formula & system & theory & remark & Co solute magnetic moment [Bohr magnetons] \\
\hline
Co substituting for Si at the Σ9 (221)[1-10] symmetric tilt grain boundary in fluorite CoSi2 & 0.79 solute atoms per nm² & r²SCAN & a lower, rearranged form isn't counted; the functionals differ on the solute's moment & 1.03 \\